First-principles data

According to r2SCAN meta-GGA, ScZr2Cu (I4/mmm) has a bulk modulus K of 92 GPa.
According to r²SCAN+rVV10, BaAg2SiTeSe3 (P1) has a bulk modulus K of 36 GPa.
At the r2SCAN meta-GGA level, AgPd$_{3}$La$_{2}$As$_{4}$ (P$\bar{4}$m2) shows a bulk modulus K of 107 GPa.
According to r2SCAN meta-GGA, In$_{2}$Au$_{2}$Mg (Pmmn) has a bulk modulus K of 80 GPa.
According to r2SCAN meta-GGA, SnMg$_{5}$Y$_{6}$ (Cmmm) has a bulk modulus K of 48 GPa.
At the r2SCAN meta-GGA level, CoCr$_{3}$As$_{4}$ (P2/m) shows a bulk modulus K of 111 GPa.
According to r²SCAN+U, Ti$_{2}$NiO$_{5}$ (Cmcm) has a bulk modulus K of 185 GPa.
According to r2SCAN meta-GGA, beta′-MoO3 (P21/c) has a bulk modulus K of 34 GPa.